First-principles data

[HSE06] CsTlAg2Br3Cl (P1): V/N = 37.7 Å³/atom
[PBEsol] orthorhombic CsZnI₃ (Cmc2₁, orthorhombic): V/N = 42.2 Å³/atom